Calculated properties

Within r2SCAN with spin-orbit coupling, by independent particles and with the shift to HSE06's gap, at long wavelengths, Mg2Zn5Al2O14H14Br4Cl2F4 [P-1] (gap: HSE06, wavelength: 589, thickness: 500) is found to have a n(0) (IPA, with SOC) of 1.81 and a long-wavelength birefringence in the independent-particle approximation with spin-orbit coupling of 0.622.